Simulation summary

[mBEEF] BaPtSn3 (I4mm): volume = 26.7 Å^3/atom